Calculated properties

ZrNb3Si2 (space group No. 42), -1% (010) biaxial strain by SevenNet-l3i5 (machine-learned potential) → cell volume per atom 17.0 A^3/atom